DFT results

With AM05, we obtain for a neutral Nb vacancy in NbWTi2C4 (R-3m) (32-atom cell, from the pure elements) (remark: doubtful: it includes the strain energy of another functional's geometry) a defect formation enthalpy ΔHf of 6.86 eV.

With DFT (r2SCAN), we obtain for a neutral Pt-on-Co antisite (next to 2 Co, 6 Ni and 4 Pt) in Co3Pt2Ni3 (P-4m2) (32-atom cell, from the pure elements) a defect formation enthalpy ΔHf of 0.17 eV.